First-principles data

Calculations on tetragonal Ca<sub>4</sub>OF<sub>6</sub> (P4<sub>2</sub>/nmc, No. 137) (ion: F, by: vacancy) with the learned potential PET-MAD (on structures that it relaxed and DFT didn't) yield an activation energy for F vacancy hopping (machine-learned force field) of 0.36 eV and an activation energy for fluorine migration in all three dimensions by the vacancy mechanism, from a machine-learned interatomic potential of 0.37 eV.